Simulation summary

HfN2O2W (Pc, #7)
functional: GGA-PBEsol
avg. distance from Hf to its 7 NNs: 2.153 Å